Calculated properties

compound  space group  system  functional  remark  result
(111) Cu3Au-type MnNi₃ surface  -  8.1 Å thick film  PBEsol  -  mean distance to the nearest neighbour 2.446 Å; distance between the film's outermost nuclei 6.191 Å; shortest distance between two atoms 2.441 Å
orthorhombic OsB2  Pmmn  (100) surface, 8.6 Å film  PBEsol  -  mean distance to the nearest neighbour 1.890 Å; distance between the film's outermost nuclei 7.047 Å; shortest distance between two atoms 1.710 Å
hcp Ni  P63/mmc  (10-10) surface, 10.6 Å film  PBEsol  -  mean distance to the nearest neighbour 2.408 Å; distance between the film's outermost nuclei 8.959 Å; shortest distance between two atoms 2.378 Å
(010) Ti₂N₂O surface  Cmc2₁  6.1 Å thick film  PBE  -  mean distance to the nearest neighbour 1.809 Å; distance between the film's outermost nuclei 5.857 Å; shortest distance between two atoms 1.762 Å
CoNiO₄  P2/m  isolated sheet, number of layers: 1  PBE+D3(BJ)  -  mean distance to the nearest neighbour 1.873 Å; height between the outermost atoms 1.885 Å; lattice constant a 2.812 Å; lattice constant b 4.875 Å
PdPtS₂  -  (100)-oriented slab, thickness ≈ 9 Å, indexed as {101} in the underlying tetragonal cell, Se substituted for the outermost S  PBE  -  mean distance to the nearest neighbour 2.324 Å; height between the outermost atoms 7.987 Å; distance from a replaced site to the nearest atom of the rest of the film 2.398 Å
(010) Pt₄GeSi surface  C2/m  6.0 Å thick film  PBE  -  mean distance to the nearest neighbour 2.439 Å; distance between the film's outermost nuclei 4.270 Å; shortest distance between two atoms 2.360 Å
(112̄0) In₂AlSb₃ surface  P3m1  6.8 Å thick film  r²SCAN  -  mean distance to the nearest neighbour 2.748 Å; distance between the film's outermost nuclei 5.222 Å; shortest distance between two atoms 2.647 Å
Sb₂Se₂Te  R3m  isolated sheet, number of layers: 1  PBE+D3(BJ)  -  mean distance to the nearest neighbour 2.905 Å; height between the outermost atoms 6.985 Å; lattice constant a 4.087 Å
4H-SnS2  P63mc  sheet, 1 layer  PBE+D3(BJ)  -  mean distance to the nearest neighbour 2.587 Å; height between the outermost atoms 2.972 Å; lattice constant a 3.668 Å
(101̄0) W₂Mo surface  P3̄m1  15.4 Å thick film  PBEsol  -  mean distance to the nearest neighbour 2.635 Å; distance between the film's outermost nuclei 13.76 Å; shortest distance between two atoms 2.525 Å
CoNi2Si6  I4/mmm  (100) surface, 5.7 Å film  PBEsol  -  mean distance to the nearest neighbour 2.297 Å; distance between the film's outermost nuclei 3.898 Å; shortest distance between two atoms 2.262 Å
IrRh2Sn  I4/mmm  (100) surface, 4.0 Å film  PBEsol  -  mean distance to the nearest neighbour 2.562 Å; distance between the film's outermost nuclei 3.353 Å; shortest distance between two atoms 2.501 Å
(010) TiTaSi₄ surface  Amm2  7.1 Å thick film  PBE  -  mean distance to the nearest neighbour 2.478 Å; distance between the film's outermost nuclei 5.923 Å; shortest distance between two atoms 2.360 Å
Mn2Fe3  Immm  (001) surface, 6.3 Å film  PBE  doubtful  mean distance to the nearest neighbour 2.395 Å; distance between the film's outermost nuclei 4.792 Å; shortest distance between two atoms 2.394 Å
Mg  R-3m  (0001) surface, 13.1 Å film  PBE  -  mean distance to the nearest neighbour 3.184 Å; distance between the film's outermost nuclei 10.45 Å; shortest distance between two atoms 3.184 Å
(110) AgCu surface  P4/nmm  4.0 Å thick film  r²SCAN  -  mean distance to the nearest neighbour 2.494 Å; distance between the film's outermost nuclei 2.092 Å; shortest distance between two atoms 2.349 Å
Sn₂PtSSe₅  Cm  isolated sheet, number of layers: 1  rev-vdW-DF2  -  mean distance to the nearest neighbour 2.578 Å; height between the outermost atoms 3.255 Å; lattice constant a 3.771 Å; lattice constant b 19.47 Å
PtNiAlAs  Pmn21  (100) surface, 7.4 Å film  PBE  -  mean distance to the nearest neighbour 2.388 Å; distance between the film's outermost nuclei 6.055 Å; shortest distance between two atoms 2.336 Å
(100) HfTiO₄ surface  C2/m  10.1 Å thick film  PBEsol  -  mean distance to the nearest neighbour 1.938 Å; distance between the film's outermost nuclei 8.452 Å; shortest distance between two atoms 1.876 Å
(112̄0) TaNbN₂ surface  P6̄m2  7.4 Å thick film  PBEsol  -  mean distance to the nearest neighbour 2.092 Å; distance between the film's outermost nuclei 5.864 Å; shortest distance between two atoms 2.002 Å
(101̄1) hcp Cu surface  -  7.9 Å thick film  PBE  -  mean distance to the nearest neighbour 2.537 Å; distance between the film's outermost nuclei 6.106 Å; shortest distance between two atoms 2.525 Å
(001) S-phase MgCuAl₂ surface  -  14.2 Å thick film  PBE  -  mean distance to the nearest neighbour 2.558 Å; distance between the film's outermost nuclei 13.47 Å; shortest distance between two atoms 2.500 Å
CoNiAl2  P21  (001) surface, 13.7 Å film  PBEsol  -  mean distance to the nearest neighbour 2.369 Å; distance between the film's outermost nuclei 12.91 Å; shortest distance between two atoms 2.316 Å
(010) TaW surface  Cmmm  9.2 Å thick film  PBE  -  mean distance to the nearest neighbour 2.744 Å; distance between the film's outermost nuclei 6.956 Å; shortest distance between two atoms 2.690 Å
(111) LaB₆ surface  Pm3̄m  4.8 Å thick film  PBEsol  -  mean distance to the nearest neighbour 1.809 Å; distance between the film's outermost nuclei 3.084 Å; shortest distance between two atoms 1.620 Å
SnGe2SeTe2  P3m1  (11-20) surface, 6.3 Å film  r²SCAN  -  mean distance to the nearest neighbour 2.642 Å; distance between the film's outermost nuclei 4.177 Å; shortest distance between two atoms 2.530 Å
(112̄0) WC-type MoP surface  -  8.1 Å thick film  PBE  -  mean distance to the nearest neighbour 2.420 Å; distance between the film's outermost nuclei 6.740 Å; shortest distance between two atoms 2.386 Å
(101̄0) 4H-Ag surface  P6₃/mmc  7.6 Å thick film  PBE  -  mean distance to the nearest neighbour 2.887 Å; distance between the film's outermost nuclei 6.357 Å; shortest distance between two atoms 2.859 Å
(0001) Na3As-type Rb₃Sb surface  -  5.6 Å thick film  PBEsol  -  mean distance to the nearest neighbour 3.708 Å; distance between the film's outermost nuclei 3.788 Å; shortest distance between two atoms 3.629 Å
(010) Hf₄ZrC₂N₃ surface  Imm2  4.6 Å thick film  PBE  -  mean distance to the nearest neighbour 2.208 Å; distance between the film's outermost nuclei 2.489 Å; shortest distance between two atoms 2.155 Å
(110) AgCuAl₂ surface  P4mm  5.9 Å thick film  PBEsol  -  mean distance to the nearest neighbour 2.631 Å; distance between the film's outermost nuclei 4.342 Å; shortest distance between two atoms 2.444 Å